Calculated properties

compound, system, functional, remark, Ti-Cl distance at the transition state (a bond that the reaction breaks) [Å], lower bound on the transition state's imaginary frequency [cm-1]
adsorbate-free TiN(100), "reaction TiCl4 → TiCl3* + Cl* (dissociative adsorption), periodic surface cell, 1.16 nm²", r2SCAN+rVV10, a structure isn't fully relaxed, 3.87, 73